(0001)-oriented beta-Si3N4 with surface concentrations of 6.0 NH2/nm2 and 6.0 NH/nm2, reaction N-H* + GeF4 → N-GeF3* + HF (first ligand exchange), 1.50 nm² surface cell by r²SCAN+rVV10 (remark: charges from the smooth valence density) -> Bader charge on the reacting N atom in the transition state -1.70 e, Bader charge on the reacting H atom in the transition state 0.62 e, Bader charge on the reacting Ge atom in the transition state 2.54 e, Bader charge on the reacting F atom in the transition state -0.77 e
AlN(10-10), with one F on each top Al and one H on each top N, etch step *Al + *NH2 + HF(g) → *Al-F + NH3(g) (HF turning NH2 into NH3; once the site has reacted with 1 HF), 0.93 nm² cell by r²SCAN+rVV10 (remark: the saddle covers only a later part of the step; charges from the smooth valence density) -> Bader charge of the reacting N atom at the transition state -1.57 e, Bader charge of the reacting F atom at the transition state -0.80 e, Bader charge of the reacting H atom at the transition state 0.67 e